First-principles data

With LDA, we obtain for orthorhombic YScIn₂N₄ (Fmmm, No. 69) (remark: doubtful: it includes the strain energy of another functional's geometry) an energy relative to the Pmm2 order with 46% unlike pairs of 11.07 meV/atom.